DFT results

Task: estimate the HSE06 result for the Zn(Si)-Ge(Si) associate in Si (charge -1, spin 1/2, about Cs symmetry, nucleus: Si with 4 Si at 2.36 Å, 3.81 Å from the atom with the most spin, mean of 2 alike) (remark: sensitive to the k-mesh; the isotropic part lacks core polarization).
Answer: ²⁹Si isotropic hf coupling (Axx + Ayy + Azz)/3 -17.4 MHz and anisotropic ²⁹Si hyperfine constant b (A∥ = a + 2b) -4.80 MHz